Task: estimate the MS1 result for the (100) surface of BaI4 [P-1] (5.7 Å film).
Answer: E_vac − E_CBM 4.4 eV

Task: estimate the r2SCAN result for an Al-on-Ga substitution in Mo₂Ga₂C [P6₃/mmc] (1 out of 16).
Answer: D(E) averaged from about 0.4 eV below to about 0.4 eV above E_F 0.399 states/eV per atom